Cd2SnSiAs4 [I-42m, #121]
functional: MACE-MPA-0 (machine-learned potential)
shear modulus (Hill average): 16.41 GPa
Young's modulus (Hill average): 44.68 GPa
elastic constant C11: 63.62 GPa
elastic constant C12: 42.27 GPa
elastic constant C13: 49.89 GPa
elastic constant C33: 81.72 GPa